Simulation summary

| Compound | Space group | System | Theory | Remark | Result |
|---|---|---|---|---|---|
| SrMgAgSn2 | I-4m2 | +3% uniaxial strain along [001] | AM05 | - | DOS within ~0.2 eV of E<sub>F</sub> 0.223 states/eV per atom; strain energy per atom 5.181 meV/atom; uniaxial stress σ (positive in tension) 2.083 GPa |
| trigonal HfZr<sub>3</sub>Ge<sub>2</sub>N<sub>2</sub> | P3m1, trigonal | - | HSE06 | - | DOS within ~0.2 eV of E<sub>F</sub> 0.328 states/eV per atom |
| BaSbP | Cmmm | at 4.5 GPa | MVS | doubtful | DOS within ~0.2 eV of E<sub>F</sub> 0.230 states/eV per atom |
| B20 NiSi | P2<sub>1</sub>3, cubic | - | SCAN+rVV10 | - | DOS within ~0.2 eV of E<sub>F</sub> 0.308 states/eV per atom |
| monoclinic Nb<sub>5</sub>Hf | C2/m, monoclinic | - | r²SCAN | - | DOS within ~0.2 eV of E<sub>F</sub> 1.442 states/eV per atom |
| tetragonal CaLiAs | I4/mmm, tetragonal | - | r²SCAN | - | DOS within ~0.2 eV of E<sub>F</sub> 0.092 states/eV per atom |
| rhombohedral Cu<sub>3</sub>Si<sub>2</sub> | R-3m, rhombohedral | - | WC | - | DOS within ~0.2 eV of E<sub>F</sub> 0.267 states/eV per atom |
| orthorhombic YAlGe | Cmcm, orthorhombic | - | r2SCAN+D3(BJ) | - | DOS within ~0.2 eV of E<sub>F</sub> 0.241 states/eV per atom |